First-principles data

- oxygen vacancy point defect in non-crystalline Ga₂O₃, 180-atom supercell, sample 1: HSE06 (relaxed in HSE06) + transition-state theory with r2SCAN prefactors (remark: a learned potential made the glass; not checked against measurements) log10 D (cm²/s) at 100 °C, E_F at the CBM, with trapping in charge state 0 -36.6, log10 D (cm²/s) at 200 °C, E_F at the CBM, with trapping in charge state 0 -28.8, log10 D (cm²/s) at 300 °C, E_F at the CBM, with trapping in charge state 0 -23.8, log10 D (cm²/s) at 400 °C, E_F at the CBM, with trapping in charge state 0 -20.2
- gaseous TiCl2(NEt2), name: dichloro(diethylamido)titanium: PBE0-D3(BJ)//ωB97X-D3(BJ) (remark: not checked against measurements) ionization energy without geometry relaxation 7.63 eV, IP_ad (cation rearranges during geometry optimization) 7.22 eV, vertical electron affinity 0.77 eV, AEA 1.24 eV, anion vertical detachment energy 1.70 eV
- wurtzite AlN with 8.33% Zn and 8.33% Zr on the cation sublattice, zero stress, one Al₄₀Zn₄Zr₄N₄₈ special quasirandom structure (SQS): r²SCAN (remark: the same calculation in r2SCAN+rVV10 missed its lab check) ε_∞,⊥ 4.68, ε_∞,∥ 4.95
- gas-phase dissociative electron attachment e⁻ + GaMe2(SiMe3) → GaMe(SiMe3) + CH3⁻: PBE0-D3(BJ)//ωB97X-D3(BJ) (remark: not checked against measurements) reaction threshold energy from thermochemistry at 0 K 3.08 eV
- H atom loss from gaseous GeH₃F to form GeH₂F: r2SCAN-D4//ωB97X-D3(BJ) (remark: not checked against measurements) 0 K bond dissociation energy 3.45 eV
- SiH₄* dissociation to SiH₃* and H* on CH₃CH(CH₃)O-precovered (4.4 nm⁻²), Si-terminated C54-TiSi₂(111), slab area 1.36 × 10⁻¹⁴ cm² per cell: RPBE//rev-vdW-DF2 (remark: not checked against measurements; the surface itself rearranges; the layer rearranges into a lower form than its reference; an adsorbed state may be short-lived; it may split as it lands; the layer has a lower arrangement that the search missed; the search may have missed a lower arrangement of the layer) reaction energy E_rxn, non-interacting separate adsorbates 0.87 eV
- AlSb (F4̄3m), perfect 0° (screw) dislocation, dislocation with b = 1/2⟨110⟩ lying along ⟨110⟩, lowest-lying core structure located, periodic dipole model, 21 Å between cores: HSE06 on r2SCAN geometries (remark: this method missed its lab check) highest occupied electronic state referenced to the bulk valence band edge (bulk E_g = 1.79 eV) 0.17 eV, lowest unoccupied level relative to the bulk VBM (bulk band gap 1.79 eV) 1.51 eV
- a-InGaZnO₄, Zn atom (neighbours O at 1.95, 1.97, 2.11 and 2.14 Å; nearest metal Zn at 2.74 Å; 2.6 Å from the defect) at an O vacancy (charge +1; the missing O was bonded to 1 Ga and 2 Zn; nearest metals Zn at 1.8 Å, Zn at 2.6 Å, Ga at 3.5 Å, Zn at 3.6 Å and Zn at 3.6 Å): LAK on r2SCAN geometries (remark: a learned potential made the glass; it may ionize in a larger cell; this form is never the stable one in HSE06) site-projected s spin magnetisation (PAW sphere) 0.017 electrons, p-orbital spin population in the atom's PAW sphere 0.023 electrons, d-projected spin population within the atomic PAW sphere 0.022 electrons
- H-doped SnO₂ (P42/mnm, 3.12% of O sites substituted, 1.7×10²¹ cm⁻³), periodic dopants in charge state q = 0, undoped lattice parameters from r2SCAN, w/o SOC: HSE06 on r2SCAN geometries (remark: this method missed its lab check) theoretical dopant-induced band-gap change ΔE_g between host-derived band edges 0.282 eV
- bare Ru(0001), reaction Ru(tmm)(CO)3 → C7H5O3Ru* + H* (by C-H scission; Ru(tmm)(CO)3 = tricarbonyl(trimethylenemethane)ruthenium) at a full inhibitor layer of bis(dimethylamino)dimethylsilane (bound by SiMe2(NMe2)2 → SiC6H17N2* + ½ H2; 1.9 per nm²), 1.57 nm² cell, gas at 10 Pa: transition-state theory on optB88-vdW//r2SCAN+rVV10 (remark: not checked against measurements; an unconfirmed saddle; assumes that the H is carried off; the inhibitors move aside, over an unknown barrier; with estimated vibrations) base-10 logarithm of the per-site net rate in s⁻¹ at 150 °C, assuming no competing reactions -7.7, base-10 logarithm of the per-site net rate in s⁻¹ at 250 °C, assuming no competing reactions -6.4, base-10 logarithm of the per-site net rate in s⁻¹ at 350 °C, assuming no competing reactions -5.6
- Cu (Fm-3m), F-O pair (F on Cu's site and interstitial O), 108-site supercell: r²SCAN (remark: not checked against measurements; the interaction reaches far, so further shells and periodic images may matter; only an order of magnitude, with no vibrational entropy) log10 of the equilibrium association constant K = [XY]/([X][Y]) in dilute solution at 100 °C (pair and free-solute concentrations per host atom) 9.7, log10 of the equilibrium association constant K = [XY]/([X][Y]) in dilute solution at 400 °C (pair and free-solute concentrations per host atom) 5.1
- single interstitial Mo atom in a-SiO₂, in charge state +1, mean value across supercells: r2SCAN+rVV10 on r2SCAN geometries (remark: the same calculation in r2SCAN missed its lab check; a learned potential made the glass) diffusion barrier for 10 Å of travel starting at the global-minimum site 1.17 eV
- N on O's site in amorphous In-Ga-Zn oxide (In:Ga:Zn = 2:1:3), mean over sites: HISS (remark: a learned potential made the glass; not checked against measurements, and a related check on crystals missed; a single hole may be bound too weakly) (+/0) level's depth below the conduction band minimum 1.08 eV, (0/−) level's depth below the conduction band minimum 0.86 eV, (+/0) level relative to the valence band maximum 2.01 eV, (0/−) level relative to the valence band maximum 2.23 eV
- antipolar orthorhombic (Pbca) Hf0.5Zr0.5O2 with Ga on 6.25% of the cation sites and compensating vacancies on 1.56% of the O sites, clamped to the polar phase's (111) plane at -3% biaxial strain, in its own lowest orientation, one quasi-random Hf15Zr15Ga2O63 cell: r2SCAN+rVV10 effective coordination number (ECN) of O 3.4, d_mean(O), bond length 2.107 angstrom
- zincblende GeSi, point defect W_Si, 1×10²⁰ neutral defects per cm³, each with 2 unpaired electrons, host modeled as ordered: r2SCAN + T-matrix and Boltzmann transport (remark: this method missed its lab check; leaves out scattering by the defect's spin or reorientation; the real, disordered material conducts heat much less well) lattice thermal conductivity at 300 K with defect scattering from the mass difference only 42.7 W/m·K, κ_lat at 300 K with the defect modeled as a pure force-constant perturbation 64.8 W/m·K
- gas-phase fragmentation of the TiHF⁻ anion to TiF⁻ and atomic hydrogen: ωB97M-V//ωB97X-D3(BJ) (remark: not checked against measurements; a ground state's spin is unsure; spin-contaminated) ΔE of dissociation at 0 K 2.56 eV
- ZrO₂ (amorphous), reaction Zr-O + NH3 → Zr-NH2 + H-O of one molecule with one Zr-O bond, search over bonds of this kind, lowest result: r2SCAN on r2SCAN+rVV10 geometries (remark: barely checked against measurements; a learned potential made the glass; probably about 0.2 eV too low, to judge by coupled cluster on molecules; the search is unsure in glasses with a metal; the molecule may have easier ways to react; the attacked bond doesn't fully break) transition-state energy relative to the gas-phase molecule and pristine glass 0.56 eV
- GaAs (F4̄3m), substitutional Se on the As site at the (111) extrinsic stacking fault, charge state +1: HSE06 on r2SCAN geometries (VASP) (remark: not checked against measurements; uncertain by about 0.005 eV from the potential step across the fault) dopant segregation energy at the site closest to the fault plane, taken from the side of the polar fault with the lower dopant energy, negative values meaning segregation is favored -0.003 eV, minimum segregation energy over sites near the planar fault, for the side of the polar fault on which the defect has the lower energy, negative if bound to the fault -0.021 eV
- ferroelectric orthorhombic HfO₂, point defect Pd_Hf: r2SCAN with HSE06 band edges (remark: a charge may not be stable; the carriers may be the host's own) highest stable charge q 2 e
- gas-phase dissociative electron attachment e⁻ + Pt(acac) → Pt + acac⁻, acac: acetylacetonato: PBE0-D3(BJ)//ωB97X-D3(BJ) (remark: not checked against measurements; a ground state's spin is unsure) reaction threshold energy from thermochemistry at 0 K 0.16 eV
- oxidation of SiH(GeH₃)F–GeH₃ (SiGe model cluster) at the Si–Ge bond by CH3COOOH(aq), multistep oxidation in 1 M etchant with 3 extra explicit solvent waters: r2SCAN-D4/SMD//B3LYP-D4 (remark: this method missed its lab check; the change with temperature is unreliable; ωB97M-V's barriers for Ge and SiGe are far above those from measured etch rates) log10 of the Eyring rate constant per bond (s⁻¹) at 80 °C and 1 M etchant 6.7
- gaseous In(allyl), name: (allyl)indium: binary-encounter-Bethe (BEB) theory on Hartree-Fock orbitals with an ωB97M-V threshold (remark: not checked against measurements; a structure keeps a stray imaginary mode) peak electron-impact TICS 12.4 Å², E(σ_max) for electron-impact ionization 68 eV
- C (Fd3̄m), vacancy-type Frank partial dislocation, Burgers vector 1/3⟨111⟩, line along ⟨110⟩, fault plane (111), core structure: 5/7 ring, with every atom fourfold, dipole array with cores 11 Å apart: HSE06 on r2SCAN geometries (remark: this method missed its lab check) highest occupied electronic state referenced to the bulk valence band edge (bulk E_g = 5.29 eV) 0.14 eV, lowest unoccupied level relative to the bulk VBM (bulk band gap 5.29 eV) 4.70 eV
- OH-terminated α-cristobalite SiO₂(101) with 4.9 single Si-OH groups per nm², band of the torsion of OH bonded to Hf (one mode per cell) at the reacting site after the step Hf-O-H* + HfCl4 → Hf-O-HfCl3* + HCl (earlier: HfCl4 binds at O-H and loses Cl as HCl, then H2O replaces the grafted group's Cl with OH, releasing HCl (three times)), computational cell 1.6 nm² in area: r2SCAN+rVV10 (remark: the product may have lower forms; less sure, as it couples to atoms that were held) assigned motion's contribution to the vibrational band 66 %